DFT results

RuAl (space group R-3m), neutral Al vacancy, under +1% of biaxial strain in the (111) plane, 32-atom cell, Ru-rich
functional: PBEsol
energy of formation: 3.4 eV